DFT results

When intermetallic WMo$_{2}$Ni in I4/mmm is calculated with PET-OMat-S (machine-learned potential), the stiffness matrix element C44 is 111.5 GPa, the Poisson's ratio (Hill) is 0.369, the polycrystalline longitudinal sound velocity is 5.190 km/s, the polycrystalline shear wave velocity is 2.368 km/s and the Debye temperature (elastic) is 324.2 K.

We ran PBEsol+DMFT on tantalum cobalt silicide (TaCoSi) in F-43m and found that its highest long-lived on-site d-electron moment in the paramagnetic (PM) phase is 0.000 Bohr magnetons and its maximum short-time (τ = 0) d-shell moment is 1.367 Bohr magnetons.

We ran DFT-r2SCAN on intermetallic NbTaMo$_{4}$ in P3m1 and found that its phonon contribution to the basal-plane electrical resistivity at 300 K is 4.796 uOhm cm, its phonon contribution to the c-axis resistivity at 300 K is 5.866 uOhm cm, its electron-phonon mass enhancement parameter λ is 0.247 and its electron MFP at 300 K is 17.74 nm.

We ran DFT-PBEsol on strontium silver gallium nitride (SrAgGaN) in P4/nmm (using the SrCuGaN cell parameters) and found that its electrical resistivity at 300 K is 21.2 uOhm cm.

We ran DFT-r2SCAN on TiSiC$_{2}$ in P-4m2 (under uniaxial strain of +2.4% in the [100] direction, other dimensions fixed) and found that its theoretical band-gap energy is 0.89 eV.

We ran DFT-r2SCAN on strontium magnesium lead sulfide (Sr$_{2}$MgPbS$_{4}$) in P2/m and found that its total (electronic + ionic) dielectric constant is 23.6.

We ran DFT-PBEsol on Mn$_{2}$Fe$_{2}$HfZrSi$_{4}$ in C222 (strained +5.4% in shear between [010] and [001]) and found that its net magnetization is 0.59 μ_B/atom.

When MgZnZrTiN$_{4}$ in P2/m is calculated with PET-MAD-S 1.6 (machine-learned potential), the Debye temperature (elastic) is 704.6 K.

When divanadium carbide in R-3m is calculated with GAM, the heat of formation is -0.07 eV/atom. Experimentally, V2C (phase not stated) has a formation enthalpy of -146 kJ/mol (298 K).

We ran DFT-PBEsol on Sr2IrPtCN in F222 and found that its heat of formation is -0.45 eV/atom.

We ran HSE06+BSE on HZO in Cmmm (biaxially strained by +1.5% in the (100) plane) and found that its binding energy of the lowest Q = 0 exciton is 0.434 eV and its refractive index n at 589 nm with electron-hole interaction is 2.219.

When scandium tin selenide (Sc$_{2}$SnSe$_{4}$) in Fd-3m is calculated with PET-MAD-S 1.6 (machine-learned potential), the polycrystalline longitudinal sound velocity is 3.491 km/s, the polycrystalline shear wave velocity is 0.847 km/s and the Debye temperature (elastic) is 95.38 K.

We ran TPSS on Nb$_{2}$Mo$_{2}$VCr$_{3}$C$_{4}$ in I4mm (remark: doubtful: it includes the strain energy of another functional's geometry) and found that its ΔE$_{mix}$ vs. P4mm NbMoCr$_{2}$C$_{2}$ and P4mm NbMoV$_{2}$C$_{2}$ is -13.97 meV/atom.

When yttrium scandium indium nitride (YSc$_{2}$InN$_{4}$) in Pmmm (biaxially strained by +0.75% in the (010) plane) is calculated with DFT-PBEsol, the total energy per atom referenced to zero strain is 1.550 meV/atom and the half-trace of the in-plane stress tensor (compression negative) is 2.812 GPa.

When strontium calcium oxide (SrCa$_{2}$O$_{3}$) in P-3m1 (external pressure of 3 GPa) is calculated with DFT-PBEsol, the lowest optical phonon frequency at Γ (imaginary shown as negative) is 124.7 cm⁻¹, the ε$_{∞}$ (isotropic average) is 3.902, the n$_{avg}$ (long-wavelength limit, mean over directions) is 1.975 and the birefringence (n$_{e}$ − n$_{o}$) is 0.002.

When V5Pd in Cmmm (at 1.5 GPa) is calculated with DFT-HSE06, the density of electronic states g(E) within roughly 0.2 eV on either side of the Fermi level is 0.594 states/eV per atom.

When tantalum tungsten molybdenum sulfide (TaWMo$_{2}$S$_{8}$) in P3m1 (biaxially strained by +1.5% in the (0001) plane) is calculated with r2SCAN+D3(BJ), the volume is 18.7 Å³/atom.

When scandium indium aluminum nitride (Sc$_{3}$InAl$_{2}$N$_{6}$) in P3m1 is calculated with DFT-PBEsol, the directionally averaged hole effective mass (harmonic mean) is 0.534 m0, the arithmetic mean of the Voigt and Reuss shear moduli is 144.4 GPa, the VRH Young's modulus is 355.0 GPa, the stiffness matrix element C11 is 424.1 GPa and the stiffness matrix element C12 is 131.0 GPa.

When intermetallic Sr$_{8}$RuIr$_{3}$ in Pm-3m (ε_[111] = +1%, uniaxial) is calculated with HISS, the volume is 31.7 Å³/atom.

We ran DFT-r2SCAN on Pt4Si3Ge in Pm and found that its mean bond length at the Si site for 8-fold coordination is 2.626 Å and its mean bond length at the Ge site for 8-fold coordination is 2.666 Å.

We ran DFT-PBEsol on ruthenium antimonide (Ru$_{3}$Sb) in P6$_{3}$/mmc (remark: without LO-TO splitting) and found that its highest-frequency Γ mode without LO–TO splitting is 240 cm⁻¹.

We ran vdW-DF-cx on FrCsIn2S4 in C2 and found that its average electron effective mass is 0.32 m0.

We ran DFT-r2SCAN on zirconium tantalum tungsten germanide (ZrTaW$_{2}$Ge$_{2}$) in P4mm (using the ZrTaV$_{2}$Ge$_{2}$ cell parameters) and found that its density of electronic states g(E) within roughly 0.2 eV on either side of the Fermi level is 0.479 states/eV per atom.

We ran DFT-PBEsol on intermetallic IrCuAl$_{4}$ in R-3m and found that its volume is 16.3 Å³/atom.